DFT results

Calculations on K at the Si position (K_Si) in zinc-blende GeSi [F-43m, #216] with DD-RSH-CAM (remark: this charge state isn't settled) yield a K–Ge nearest-neighbour bond length for charge -2 of 2.95 Å and a displacement of K from the lattice site in charge state -2 of 1.38 Å.